Computed values

Within BLYP, LiTaO3 in Pm-3m is found to have an average ε_∞ of 5.126, a long-wavelength refractive index n_∞ averaged over polarisation directions of 2.264 and a birefringence (n_e − n_o) of 0.000. As measured, LiTaO3 (R3c) has an electronic permittivity of 4.75 (single crystal, at 500 nm, along c, square of index near 500 nm, not long-wavelength limit), a refractive index of 2.18 (single crystal, at 633 nm, listed as n0) and a size of the birefringence of 0.006 (single crystal, at 589 nm).

NaKPdC2 in No. 156 was studied in GGA-PBEsol (remark: doubtful), where its average ε_∞ equals 6.691 and its long-wavelength refractive index n_∞ averaged over polarisation directions equals 2.587.

Within r2SCAN meta-GGA, LaScGeO5 in No. 15 is found to have an average ε_∞ of 3.859 and a long-wavelength refractive index n_∞ averaged over polarisation directions of 1.964.

Within GGA-PBEsol, MgZnSi2P4 in No. 82 (remark: doubtful) is found to have an average ε_∞ of 9.909, an average lattice thermal conductivity at 300 K of 16.52 W/mK, a κ_lat ⊥ c at 300 K of 16.81 W/mK, a c-axis lattice thermal conductivity at 300 K of 15.94 W/mK, a mean κ_lat of the monoisotopic crystal at T = 300 K of 17.01 W/mK and a long-wavelength refractive index n_∞ averaged over polarisation directions of 3.148.

Within r²SCAN+D3(BJ)-ATM, Cd5MgS4Se2 in No. 25 is found to have an average ε_∞ of 5.409 and a long-wavelength refractive index n_∞ averaged over polarisation directions of 2.326.

KAgB2O4 in No. 8 was studied in r2SCAN meta-GGA, where its average ε_∞ equals 2.573 and its long-wavelength refractive index n_∞ averaged over polarisation directions equals 1.604.

Within r2SCAN meta-GGA, La2TeSeO6F2 in No. 1 is found to have an average ε_∞ of 2.965 and a long-wavelength refractive index n_∞ averaged over polarisation directions of 1.722.

Within r²SCAN+D4, MgGaAlSeSTe2 in No. 1 (ε_biax = +0.5% in the (010) plane) is found to have an average ε_∞ of 6.010 and a long-wavelength refractive index n_∞ averaged over polarisation directions of 2.451.

Within r²SCAN+D3(BJ), γ-Mg2SiO4 is found to have an average ε_∞ of 2.898, a long-wavelength refractive index n_∞ averaged over polarisation directions of 1.702 and a birefringence (n_e − n_o) of 0.000. In the lab, Mg2SiO4 (forsterite) shows a refractive index of 1.65 (at 589 nm, mean of principal indices). In the lab, Mg2SiO4 (forsterite, Pnma) shows a size of the birefringence of 0.035 (at 589 nm, gamma minus alpha).

Within GGA-PBEsol, Li4CuNBrCl in No. 44 (under biaxial strain of +1% in the (010) plane, other dimensions fixed) (remark: doubtful) is found to have an average ε_∞ of 4.542 and a long-wavelength refractive index n_∞ averaged over polarisation directions of 2.131.

Ca2SnGeSe4 in No. 10 (ε_biax = -2.25% in the (001) plane) was studied in GGA-PBEsol (remark: doubtful), where its average ε_∞ equals 10.56 and its long-wavelength refractive index n_∞ averaged over polarisation directions equals 3.249.

Within AK13, SbAsV2O8 in No. 3 is found to have an average ε_∞ of 3.873 and a long-wavelength refractive index n_∞ averaged over polarisation directions of 1.968.